First-principles data

[r2SCAN+rVV10] Sr3Pt2Sb4 (space group C2/m): DOS at the Fermi level = 0.36 per eV per atom
[r2SCAN] Ce1 Cu1 H1 P1 (space group P-3m1): DOS at the Fermi level = 0.29 per eV per atom
[r2SCAN] Cu9 Se8 (space group P1): DOS at the Fermi level = 0.75 per eV per atom
[r2SCAN] C1 Co2 Si1 Th1 (space group Cmcm): DOS at the Fermi level = 0.55 per eV per atom